Calculated properties

We ran EV93 on θ-MnN [I4/mmm] (-3% uniaxial strain along [110]) and found that its total magnetic moment per atom is 0.00 μ_B/atom.

When CaMo<sub>2</sub>O<sub>4</sub> [I4<sub>1</sub>/amd] (+3.6% uniaxial strain along [100], other dimensions held) is calculated with PBEsol, the total magnetic moment per atom is 0.00 μ_B/atom.